Calculated properties

We ran r2SCAN ΔSCF on r2SCAN+rVV10 geometries on an N atom (in C8H19HfN2; bonded to 2 C and Hf; accepting an H bond from O) of the adsorbed product of the step O-Hf(NEt2)3* → O-Hf(NEt2)(NEtCHMe)* + HNEt2 (earlier: Hf(NEt2)4 binds at O-H and loses NEt2 as HNEt2) on α-cristobalite SiO2(101) with 4.9 single silanols per nm² (coverage 0.61 per nm²) (remark: its lab check passed, but had no case like this; the product may have lower forms) and found that its E$_B$(N 1s) (adsorbate-free surface E$_{vac}$ = 0, calibrated to one experimental line) is 402.95 eV.